{"formula": "Ru self-diffusion along the coincidence interface of Ru(0001) with N-terminated TiN(111)", "case": "16:13 surface unit cells, twist angle 13.9°, in-plane strain in TiN of 0.3% and 0.3%", "xc": "PBEsol", "remark": "the same calculation in r2SCAN missed its lab check; an idealized interface", "diffusion barrier of the Ru vacancy along [21̄1̄0] [eV]": 2.47, "diffusion barrier of the Ru vacancy along [011̄0] [eV]": 2.47, "Ru self-interstitial migration energy along [21̄1̄0] [eV]": 1.87, "Ru self-interstitial migration energy along [011̄0] [eV]": 1.87}